DFT results

- ordered Hf0.5Zr0.5S2, V_S^{0} center (next to 1 Hf and 2 Zr) in a sheet, relative to the pure elements, supercell of 24 atoms: PET-OMat-S (machine-learned potential) ΔE_f 2.83 eV
- CdZnSSe (1 0 0) (Pmn2_1), film 4.0 angstroms in thickness: PBEsol+D3(BJ) electron affinity χ 3.33 eV
- uranyl metaborate, V_O^{0} center (next to 1 U) in a sheet, supercell of 27 atoms: LDA+U (remark: doubtful) electron affinity χ 4.84 eV
- Mg5Ag4Zn (P4/mmm), neutral Mg vacancy (site 3 of 3), 40-atom cell, from the pure elements: LDA (remark: doubtful: it includes the strain energy of another functional's geometry) ΔE_f 1.20 eV
- BaLaZn2Si2 (P-3m1), Mg_Zn center, 1 in every 8 substituted: r2SCAN N(E) within ~0.4 eV of E_F 0.483 states/eV per atom
- LaRuIn (10-10) (P-62m), film 19.3 angstroms in thickness: vdW-DF-cx N(E) within ~0.2 eV of E_F 0.616 states/eV per atom
- Ni3B (Cmcm): r2SCAN N(E) within ~0.4 eV of E_F 0.801 states/eV per atom
- titanium monosulfide (P6_3/mmc), Ta_Ti center, 1 in every 18 substituted: PET-OMat-S (machine-learned potential) ΔE_sub 1.32 eV
- CaAuCuGe2 (I-4m2), neutral Cu vacancy, 25-atom cell, from the pure elements: PBEsol ΔE_f 0.64 eV
- eta-carbide-type Ti4Cu2O: LDA N(E) within ~0.4 eV of E_F 0.974 states/eV per atom, maximum local spin moment 0.000 Bohr magnetons
- Nb4Ni (0 1 0) (Fmmm), film 8.6 angstroms in thickness: r2SCAN theoretical band gap 0.00 eV
- molybdenum diarsenide (C2/m), Se_Mo center, 1 in every 12 substituted: OFR2 N(E) within ~0.4 eV of E_F 0.414 states/eV per atom